Simulation summary

* wurtzite AlN with Mg on 25% of the cation sites and Ta on 12.5% of the cation sites, (0001) film at +2% biaxial strain, one quasi-random Al30Mg12Ta6N48 cell, uniform polarization reversal through the layered hexagonal structure: r²SCAN+rVV10 volume per cation at the transition state 20.39 Å³, axial ratio c/a at the transition state 1.332, calculated electronic band gap (at the transition state) 1.00 eV
* polar orthorhombic (Pca21) HfO2 with Ti on 9.38% of the cation sites, stress-free, one quasi-random Hf29Ti3O64 cell, lowest unconstrained path found for polarization reversal in 32 formula units: r²SCAN+rVV10 (remark: the saddle is unconfirmed) volume per cation at the transition state 34.65 Å³, calculated electronic band gap (at the transition state) 3.84 eV
* wurtzite Al0.67Sc0.33N in which Be replaces 12.5% of the cations and 4.17% of the N sites are left vacant for charge compensation, stress-free, one quasi-random Al26Sc16Be6N46 cell: r²SCAN+rVV10 cell volume divided by the number of cation sites 22.50 Å³, axial ratio c/a 1.484, average internal parameter u 0.4147
* polar orthorhombic (Pca21) Hf0.5Zr0.5O2 with Ce on 6.25% of the cation sites, clamped to the polar phase's (111) plane at -3% biaxial strain, in its own lowest orientation, one quasi-random Hf15Zr15Ce2O64 cell: r²SCAN+rVV10 cell volume divided by the number of cation sites 32.89 Å³, average in-plane normal stress, (σ1 + σ2)/2, tension positive -12.8 GPa
* wurtzite Al0.67Sc0.33N alloyed with Y at 12.5% of the cation sites, stress-free, one quasi-random Al26Sc16Y6N48 cell, uniform polarization reversal through the layered hexagonal structure: r²SCAN+rVV10 volume per cation at the transition state 23.62 Å³, axial ratio c/a at the transition state 1.261, calculated electronic band gap (at the transition state) 1.50 eV
* P42/nmc tetragonal Hf0.5Zr0.5O2, Mg on 3.12% of cation sites, compensating O vacancies on 1.56% of O sites, stress-free, one quasi-random Zr16Hf15MgO63 cell: r²SCAN+rVV10 cell volume divided by the number of cation sites 33.17 Å³
* polar Pca2₁ phase of Hf0.5Zr0.5O2 with 6.25 cat.% Ge, (001) film at 0% biaxial strain, one quasi-random Hf15Zr15Ge2O64 cell, lowest unconstrained path found for polarization reversal in 32 formula units: r²SCAN+rVV10 volume per cation at the transition state 33.56 Å³, calculated electronic band gap (at the transition state) 4.67 eV
* Mg/Hf co-substituted Al0.67Sc0.33N in the layered hexagonal phase, kept flat, with cation-site fractions of 2.08% and 2.08%, respectively, stress-free, one quasi-random Al30Sc16HfMgN48 cell: r²SCAN+rVV10 cell volume divided by the number of cation sites 22.07 Å³, axial ratio c/a 1.249